DFT results

With RPBE//rev-vdW-DF2, we obtain for HCHO* → CH<sub>2</sub>* + O* on Ru(0001) precovered with 2.9 PF<sub>3</sub>/nm² (1.02 nm² cell) (remark: any barrier to entering the layer is left out) a transition-state energy relative to the gas-phase reactant of 0.40 eV.

Calculations on the elementary step Rh(MeNC(Me)NMe)(CO)<sub>2</sub>* → Rh(CH<sub>3</sub>NC(CH<sub>3</sub>)NCH<sub>2</sub>)(CO)<sub>2</sub>* + H* on a C<sub>2</sub>H<sub>5</sub>-precovered (5.1 nm⁻²) Rh(111) slab (1.57 nm² cell, Me-amd: N,N'-dimethylacetamidinate) with rev-vdW-DF2 (remark: this method missed its lab check on clean surfaces' barriers; any barrier to entering the layer is left out) yield a transition-state energy relative to the gas-phase reactant of -0.53 eV.

With r²SCAN+rVV10//rev-vdW-DF2, we obtain for the reaction Mo(N(CH<sub>3</sub>)<sub>2</sub>)4* → Mo(N(CH<sub>3</sub>)<sub>2</sub>)3* + N(CH<sub>3</sub>)<sub>2</sub>* on Mo(110) precovered with 11.4 Si per nm² (1.75 nm² cell) (remark: the same calculation in rev-vdW-DF2 missed its lab check on clean surfaces' barriers; the surface itself rearranges; DFT didn't follow the whole path) a transition-state energy relative to the gas-phase reactant of -1.46 eV.

With optB88-vdW//rev-vdW-DF2, we obtain for the reaction chd* → cyclo[CH2CHCHCHCHCH]* + H* on Ir(111) precovered with 1.9 hfac per nm² (1.61 nm² cell, chd: 1,3-cyclohexadiene, hfac: hexafluoroacetylacetonate) (remark: the same calculation in rev-vdW-DF2 missed its lab check on clean surfaces' barriers; any barrier to entering the layer is left out) a transition-state energy relative to the gas-phase reactant of -1.96 eV.